DFT results

[CCSD(T)//ωB97X-D3(BJ)] gaseous Ta(NEtMe), name: (ethylmethylamido)tantalum (remark: not checked against measurements; not a one-electron transition, so may not be a spectrum's first strong band): IE_v = 6.64 eV
[transition-state theory on rev-vdW-DF2//r2SCAN+rVV10] bare Cu(111), reaction HfCl4 → HfCl3* + Cl* at a full inhibitor layer of trichloro(propyl)silane (bound by Si(nPr)Cl3 → SiC3H7Cl2* + Cl*; 2.0 per nm²), less one molecule per cell,, 1.48 nm² cell, gas at 10 Pa (remark: not checked against measurements; the product can fall back, so it assumes a further step that takes 1 s; with estimated vibrations): log10 of the net turnover frequency in s⁻¹ at 150 °C, neglecting competing reactions = -2.5, log10 of the net turnover frequency in s⁻¹ at 250 °C, neglecting competing reactions = -4.2, log10 of the net turnover frequency in s⁻¹ at 350 °C, neglecting competing reactions = -5.4
[B3LYP-D4/C-PCM] the aqueous cleavage of the Si-Si bond of SiH2(OH)-Si(SiH3)(GeH3)2 (a cluster model of SiGe) by HF2⁻, 3 further explicit waters, etchant at 1 mol/L, associative path (remark: this method missed its lab check): free energy rise between the two structures that determine the ωB97M-V barrier (25 °C) = 54.9 kJ/mol
[rev-vdW-DF2] one adsorbed Co atom on the bare (110) surface of GaAs (remark: the same calculation in r2SCAN+rVV10 missed its lab check on barriers; it lies within the top layers, so is no ordinary adatom; assumes that the spin changes freely along the path): lowest hopping diffusion barrier = 0.609 eV, hopping diffusion barrier along the second easiest direction = 1.730 eV
[LAK + Landauer transport] Mo substituting for Si at the asymmetric 60° grain boundary (-9 3 4)/(-5 -1 20) in C11b MoSi2, most stable configuration found, antisite areal density 1.66 nm⁻² (remark: the same calculation in r2SCAN missed its lab check on pure metals' clean boundaries; a lower structure may exist; sensitive to the cell, as the crystal has few channels; may not be converged): areal resistance = 24.5 fΩ m², mean probability of electron backscattering into the (-9 3 4) grain for incidence from that grain = 71.6 %, mean probability of electron backscattering into the (-5 -1 20) grain for incidence from that grain = 75.2 %, area-normalised Landauer conductance, G/A = 0.02995 ×10¹⁵ S/m²
[harmonic transition-state theory on rev-vdW-DF2] decomposition of adsorbed AlH(CH3)2Cl to adsorbed AlH(CH3)Cl and adsorbed CH3 on Al-terminated θ-CuAl2(001) (remark: this method missed its lab check on barriers; an adsorbate has partly split): log₁₀ of the forward rate constant k_f (s⁻¹) at 200 °C = 7.1, log₁₀ of the forward rate constant k_f (s⁻¹) at 300 °C = 7.9, log₁₀ of the forward rate constant k_f (s⁻¹) at 400 °C = 8.4
[DFT (r2SCAN)] zinc-blende SiC, Ni-for-Si substitution (Ni_Si), net spin moment: 2 μB for charge 0, 3 μB for charge -1 (remark: such barriers missed their lab check, and real ones can be far lower): electron capture barrier E_b (classical, CCD, initial charge state q = 0) = 0.30 eV, Marcus-theory energy barrier to electron capture, initial charge 0 = 0.39 eV, ΔE_b for h⁺ capture (Marcus), initial charge state -1 = 0.37 eV
[r2SCAN+rVV10] Zn and Ti co-doped wurtzite AlN (16.7% and 16.7% of cation sites, respectively), (0001) epitaxial film, -1% biaxial strain, alloy modeled by one Al32Zn8Ti8N48 SQS: mean BEC of Al perpendicular to c = 2.67 e, mean Born effective charge of aluminum parallel to the c axis = 2.79 e, mean BEC of Zn perpendicular to c = 1.81 e, mean Born effective charge of zinc parallel to the c axis = 1.99 e, mean BEC of Ti perpendicular to c = 3.53 e, mean Born effective charge of titanium parallel to the c axis = 3.80 e
[scalar-relativistic ωB97M-V] isolated neutral Br–Sr atom pair, lowest state found, impact parameter b = 0, vs. E_cm (remark: not checked against measurements): r_min at 1000 eV = 0.625 Å, r_min at 3000 eV = 0.4421 Å
[DFT (PBEsol)] alpha-cristobalite SiO2 (101) surface carrying 4.9 × 10¹⁴ single silanols/cm², band of the O-H stretch of OH bonded to Si (3 modes per cell) at the reacting site before the step O-H* + HfCl4 → O-HfCl3* + HCl, A_cell = 1.6 nm² (remark: not checked against measurements): integrated IR absorption intensity per cell, polarised along the surface normal = 4.5 km/mol
[rev-vdW-DF2] a bilayer of WSSe (S-W-Se from the bottom) on WSe2 in AbA CbC stacking, sites lettered from the bottom, anions in capitals, strained to a common lattice (remark: not checked against measurements): electrostatic potential difference (vacuum above minus vacuum below) = 621.2 mV, interlayer shear frequency ω_S in the rigid-layer model = 11.8 cm⁻¹, interlayer breathing frequency ω_LB in the rigid-layer model = 24.6 cm⁻¹
[scalar-relativistic r2SCAN] an isolated pair of neutral Ti and Ge atoms, lowest electronic state found, spin-unrestricted: ⟨S**2⟩ at r = 0.25 Å = 0.38, ⟨S**2⟩ at r = 0.3 Å = 0.00, ⟨S**2⟩ at r = 0.35 Å = 0.00, ⟨S**2⟩ at r = 0.4 Å = 0.00, ⟨S**2⟩ at r = 0.45 Å = 2.01, ⟨S**2⟩ at r = 0.5 Å = 2.01
[ωB97M-V//ωB97X-D3(BJ)] the gas-phase dissociative electron attachment e⁻ + IrH(CO)4 → Ir(CO)4 + H⁻ (remark: not checked against measurements): thermochemical reaction threshold ΔE(0 K) = 2.45 eV
[HSE06 ΔSCF] SiO2 on Si3N4, Si atom (bonded to 3 N at 1.79 to 2.07 Å; 3.5 Å from the defect's centre; 6.2 Å into the amorphous Si3N4 from the interface) at an N vacancy (charge -3; 4.6 Å into the amorphous Si3N4 from the interface) in a stack (remark: atoms' shifts narrowly missed their lab check; one small model of the interface; atoms move off their sites; the frozen core made Si's shifts 12% too large in test molecules; not converged with the cell's size): Si 2p binding energy shift with respect to the same atom without the defect = -3.25 eV
[LAK on r2SCAN geometries] amorphous InGaZnO4, O atom (bonded to 1 In and 3 Zn; 3.91 Å from the defect) at interstitial H (charge -1; as a hydroxyl; nearest metals Zn at 2.2 Å, Zn at 2.3 Å, Ga at 2.4 Å, In at 2.7 Å and In at 3.0 Å) (remark: such values missed their lab check; a learned potential made the glass; it may ionize in a larger cell; metals trap two of the electrons, and in HSE06 such forms are almost never as stable as charge +1; includes a lasting rearrangement of the glass): ¹⁷O quadrupolar coupling constant C_Q = -3.51 MHz
[PBEsol ΔSCF on r2SCAN+rVV10 geometries] Si(100)-(2×1):Cl with Cl–Si–Si–Cl dimers, surface Si atom (bonded to Cl and 2 Si, and to O of the adsorbate; 1.9 Å below the adsorbate-free surface's top heavy atom) beside reacted HCOOH (inserted into a surface Si-Si bond), surface coverage 0.85 nm⁻² (remark: other products may be lower): E_B(Si 2p3/2) (adsorbate-free surface E_vac = 0, calibrated to one experimental line) = 106.39 eV, XPS chemical shift of Si 2p3/2 from the substrate component = 1.39 eV
[LAK on r2SCAN geometries] amorphous In-Ga-Zn oxide (In:Ga:Zn = 2:1:2), Zn atom (neighbours O at 1.84, 1.87 and 2.16 Å; nearest metal Zn at 2.81 Å; 2.08 Å from the defect) at an O vacancy (charge +1; the missing O was bonded to 1 In and 3 Zn; nearest metals Zn at 1.5 Å, Zn at 2.1 Å, In at 2.5 Å, Zn at 3.5 Å and Ga at 3.6 Å) (remark: a learned potential made the glass; it may ionize in a larger cell; this form is never the stable one in HSE06): s-projected atomic spin population (PAW sphere) = 0.014 electrons, n_p↑ − n_p↓ within the atomic PAW sphere = 0.027 electrons, d spin density integrated over the atom's PAW sphere = 0.019 electrons
[ωB97X-D3(BJ)] gaseous HfCp2Br2⁺, doublet, cation of: dibromobis(cyclopentadienyl)hafnium: minimum center–ligand bond length r(Hf–C) = 2.489 Å, largest Hf–C separation between centre and ligand = 2.564 Å, r(Hf-Br) (center to ligand) = 2.487 Å, bromine–hafnium–bromine angle = 99 deg, narrowest Br-Hf-Cp angle = 107 deg, maximum Br–Hf–Cp angle = 110 deg
[hybrid DFT (HSE06)] zinc-blende Ge0.5Si0.5 (space group F-43m, no. 216), Y-for-Ge substitution (Y_Ge) (remark: not checked against measurements): most positive stable charge = 1 e, minimum stable charge state = -1 e
[ωB97M-V/SMD//B3LYP-D4] second transition state in the aqueous cleavage of the P-O bond of PO(OH)2-OPO(OH)2 (a cluster model of phosphosilicate glass) by F⁻, 3 further explicit waters, etchant at 1 mol/L, associative path; at this point: P-O breaks and 2 H transfers: P(central)–O(leaving) Wiberg index = 0.26, IAO net charge q(P) of the central atom = 2.27 e, leaving-oxygen IAO charge = -1.05 e
[r2SCAN+rVV10] wurtzite ZnO with Li on 8.33% of the cation sites and Sc on 8.33% of the cation sites, stress-free, one quasi-random Zn40Li4Sc4O48 cell: crystal density = 5.280 g/cm^3, effective polar phonon wavenumber perpendicular to c = 407 cm⁻¹, effective polar optical phonon frequency parallel to the c axis = 337 cm⁻¹
[LAK on r2SCAN geometries] amorphous phase of In-Ga-Zn-O with 1:1:4 cation stoichiometry, O atom (bonded to 2 In and 1 Zn; 1.81 Å from the defect) at interstitial H (charge +1; as a hydroxyl; nearest metals In at 2.5 Å, Zn at 2.5 Å, Zn at 2.5 Å, Zn at 2.7 Å and In at 2.8 Å) (remark: such values missed their lab check; a learned potential made the glass; includes a lasting rearrangement of the glass): ¹⁷O quadrupolar coupling constant C_Q = 3.09 MHz
[ωB97M-V//ωB97X-D3(BJ)] gas-phase dissociation ZnMe(CH2tBu)⁺ → ZnMe⁺ + CH2tBu (remark: not checked against measurements): dissociation energy at 0 K = 1.97 eV
[ωB97M-V//ωB97X-D3(BJ)] gaseous OsH, name: osmium monohydride: Os 6s weight in the hole orbital created by vertical ionization = 59 %, Os 5d weight in the hole orbital created by vertical ionization = 40 %, rms radius of the hole orbital for vertical ionization = 1.6 Å
[rev-vdW-DF2] sublimation Cu4(C3F5O2)4(s) → Cu4(C3F5O2)4(g) (C3F5O2 has SMILES O=C([O-])C(F)(F)C(F)(F)F), molecular crystal in P-1 with Z = 2 in the primitive cell, ordered approximant of a disordered structure (remark: this method missed its lab check on differences between like compounds; the crystal's bond lengths may be wrong, to judge by measurements): Δ_subE_ZPE = -1.4 kJ/mol
[r2SCAN+rVV10] clean Si0.75Ge0.25(001)-(2×1) with a_in-plane = a_Si (ε = −1.0%), reaction PH3(g) → PH2* + H* (dissociative adsorption) at the two atoms of one dimer (bare Ge and bare Ge), lateral cell area of 2.36 nm² (remark: one random arrangement of the alloy): TS distance between the P and Ge atoms that become bonded = 2.35 Å, TS distance between the H and Ge atoms that become bonded = 1.94 Å, TS bond length of the P–H bond that is cleaved = 1.64 Å, lower bound on the size of the imaginary frequency along the reaction coordinate at the TS = 904 cm⁻¹
[rev-vdW-DF2] the reaction NHNH* → NHN* + H* on Ir(111) (remark: not checked against measurements): ΔE_rxn (species adsorbed separately) = -0.06 eV
[rev-vdW-DF2] Al(CH3O)I/Al3Ta(110) (Al-terminated): net atoms-in-molecules (AIM) charge of the adsorbate = -0.40 e, adsorption-induced work function change at a coverage of one adsorbate per 1.4 nm² = -0.12 eV, top harmonic vibrational frequency of the adsorbed species = 3030 cm⁻¹
[r2SCAN+rVV10] tetragonal (P42/nmc) ZrO2, clamped to the polar phase's (111) plane at +3% biaxial strain, in its own lowest orientation (remark: not checked against measurements; the tetragonal cell is distorted, and is tetragonal only on average; the atoms moved further after the cell was relaxed, which leaves some stress): shortest edge length of the pseudo-cubic unit cell = 5.133 Å, length of the middle pseudocubic axis = 5.134 Å, longest cell edge in the pseudocubic setting = 5.274 Å
[ωB97M-V/SMD//B3LYP-D4] second intermediate of Si-Ge bond breaking in the aqueous etching of SiGe by HF (modeled with the Si(OH)3-GeH3 cluster), 3 further explicit waters, etchant at 1 mol/L, associative path; at this point: with the bond broken and a new group on the center: IAO net charge q(Si) of the central atom = 2.01 e, leaving-germanium IAO charge = -0.29 e, Wiberg bond index of the newly formed Si–F bond = 0.62
[PBEsol on r2SCAN geometries] NiSi2 (space group Fm-3m, no. 225), slip on (001) with slip vector [100], interplanar spacing at the slip plane 1.39 Å, 2% biaxial compressive strain in the slip plane (remark: not checked against measurements): γ_us (normal relaxation only) = 1632 mJ/m²
[PBEsol on HSE06 geometries] beta-Si3N4, defect pair of a N vacancy defect and a C-for-N substitution (Vac_N–C_N), charge -1, spin 1/2, on the N site with 3 Si at a mean 1.73 Å and the N site with 3 Si at a mean 1.74 Å, about Cs symmetry, nucleus: N with 3 Si at 1.72 to 1.77 Å, 1.77 Å from the atom with the most spin: a_iso(¹⁴N) = 30.6 MHz, ¹⁴N dipolar HFCC A_dip (A∥ = A_iso + 2A_dip) = 3.62 MHz, ¹⁴N nuclear quadrupole coupling constant = -2.11 MHz, integrated spin magnetization in the atom's Voronoi volume = 0.080 electrons